| Formula | Symmetry | Method | Remark | Energy of mixing from SnGe3SSe3 and SnGe3TeSe3 in the Pm structure [meV/atom] |
|---|---|---|---|---|
| Sn2Ge6TeSSe6 | Cm | HSE06 hybrid DFT | doubtful: it includes the strain energy of another functional's geometry | 5.463 |